DFT results

Compound & Symmetry & Theory & DOS at the Fermi level [per eV per atom] \\
\hline
NbCrCo & Amm2 & r2SCAN meta-GGA & 0.90 \\
tetragonal Y2PdZn3Al4 & P-4m2, no. 115 & r2SCAN meta-GGA & 0.39 \\
InGa2Al & Pmmm & r2SCAN meta-GGA & 0.38 \\
orthorhombic Ti5H6 & Immm, no. 71 & r2SCAN meta-GGA & 0.42 \\
rhombohedral Sr3La3MgTe8 & R-3m, no. 166 & r²SCAN+rVV10 & 0.28 \\
monoclinic Hf2Mn2Si2C & C2/m, no. 12 & r2SCAN meta-GGA & 0.41 \\
rhombohedral AgNb3VS8 & R3m, no. 160 & r²SCAN+rVV10 & 0.36 \\
tetragonal CaCuAlSi2 & I-4m2, no. 119 & r2SCAN meta-GGA & 0.24 \\
orthorhombic Cs2CrBr2Cl4 & Fmmm, no. 69 & r²SCAN+U+rVV10 & 0.65 \\
monoclinic Mn4Se2S3 & C2/m, no. 12 & r2SCAN meta-GGA & 0.30 \\
rhombohedral Y8P3OS4 & R-3m, no. 166 & r2SCAN meta-GGA & 0.33 \\
monoclinic V8C3N2 & C2/m, no. 12 & r2SCAN meta-GGA & 0.66 \\
orthorhombic Ca3AgSn2 & Pnma, no. 62 & r2SCAN meta-GGA & 0.41 \\
hexagonal zirconium monosulfide (ZrS) & P6_3/mmc, no. 194 & r2SCAN meta-GGA & 0.42 \\
hexagonal ScAl2 & P6_3/mmc, no. 194 & r2SCAN meta-GGA & 0.51 \\
Ca3Ag3Zn & C2/m & r2SCAN meta-GGA & 0.49 \\